transition-state theory on HSE06-D3(BJ)//r2SCAN+rVV10 predicts that the reaction [C4H9S]* + HfCl4 → Cl* + [C4H9S]HfCl3* at a full inhibitor layer of butanethiol (bound by BuSH + OH* → C4H9S* + H2O; 5.5 per nm²) on hydroxylated (0001) surface of wurtzite ZnO with 5.6 bridging OH groups per nm² (1.44 nm² supercell, gas pressure 10 Pa) (remark: not checked against measurements; from a constrained structure, not a true saddle; in the adsorbed product the ligand only bridges to the surface; other bonds change too; the polar slab has an unscreened field; the top may be a constrained point on the way into the layer; the top of the way in, as none of the reaction's own was located; with estimated vibrations) has a log10 of the back-reaction rate constant in s⁻¹ at 250 °C of -1.6.
transition-state theory on rev-vdW-DF2//r2SCAN+rVV10 gives the reaction HfCp(NMe2)3 → Hf(C5H5)(NMe2)2* + NMe2* (HfCp(NMe2)3 = (cyclopentadienyl)tris(dimethylamido)hafnium) on amorphous HfO2 with 6.7 F per nm² (1.19 nm² cell, gas at 10 Pa) (remark: this method missed its lab check on sticking probabilities; a higher saddle may lie on the way; no saddle was found; one patch of a glass that a learned potential made; the slab has a lower form) a log10 of the one-way (forward) rate per site in s⁻¹ at 250 °C, with no reverse reaction of 4.1.
transition-state theory on r2SCAN+rVV10 predicts that the reaction [C4H3S]* + Mo(CO)6 → [C4H3S]Mo(CO)5* + CO at a full inhibitor layer of thiophene (bound by thiophene → C4H3S* + ½ H2; 3.9 per nm²) on bare TiN(100) slab (1.78 nm² supercell, gas pressure 10 Pa) (remark: not checked against measurements; with estimated vibrations) has a log10 of the reactive sticking coefficient at 250 °C of -12.1.
transition-state theory on r2SCAN+rVV10 gives the reaction Ru(acac)3 → C15H20O6Ru* + H* (by C-H scission; Ru(acac)3 = tris(acetylacetonato)ruthenium) on bare Cu(111) surface (1.48 nm² supercell, gas pressure 10 Pa) (remark: this method missed its lab check on sticking probabilities; a lower, reacted state exists; assumes that the H is carried off; with estimated vibrations) a log10 of the site-normalized net reaction rate in s⁻¹ at 150 °C, with competing channels neglected of 1.3, a log10 of the site-normalized net reaction rate in s⁻¹ at 250 °C, with competing channels neglected of 0.2, a log10 of the site-normalized net reaction rate in s⁻¹ at 350 °C, with competing channels neglected of -0.6 and a log10 of the site-normalized net reaction rate in s⁻¹ at 450 °C, with competing channels neglected of -1.1.